Calculated properties

We ran r²SCAN on the Σ7 (321)[-111] symmetric tilt grain boundary in bcc Mo (pulled along its normal at 0 K with the lateral lattice held, 30-site bicrystal 2.7 Å across at its narrowest with boundaries 13 Å apart, 450 eV cutoff, strain counted from the clean bicrystal's length) and found that its distance between the Mo-Mo neighbours that the load stretches most (at 0% strain) is 2.82 Å and its radius of the largest void, to the nearest nucleus (at 0% strain) is 2.0 Å.